With HSE06 ΔSCF on r2SCAN+rVV10 geometries, we obtain for a surface N atom (bonded to 2 Si, and to Si of the adsorbate; 0.1 Å below the adsorbate-free surface's top heavy atom) beside reacted SiMe3Cl (split into C3H8Si (on N and Si), H (on N) and Cl (on Si)) on bare (0001) β-Si3N4 (coverage 0.67 per nm²) (remark: its lab check passed, but had no case like this; the surface is metastable, as it has a lower form; other products may be lower) an EB(N 1s) (adsorbate-free surface E_vac = 0, calibrated to one experimental line) of 403.00 eV and a nitrogen 1s core-electron binding energy shift (ΔCEBE) from the same level in the substrate of 0.34 eV.

With HSE06 ΔSCF on r2SCAN+rVV10 geometries, we obtain for an N atom (in C6H18N3Zr; bonded to 2 C and Zr; one of 3 alike) of the adsorbed product of the step O-H* + Zr(NMe2)4 → O-Zr(NMe2)3* + HNMe2 on low-cristobalite SiO2 (101) facet terminated by single silanols at 4.9/nm² (coverage 0.61 per nm²) (remark: its lab check passed, but had no case like this; the product may have lower forms) an EB(N 1s) (adsorbate-free surface E_vac = 0, calibrated to one experimental line) of 403.16 eV.